{"compound": "Mn₇Fe", "space_group": "Im3̄m, no. 229", "method": "DFT-r2SCAN", "total magnetic moment per atom [Bohr magnetons per atom]": 0.61}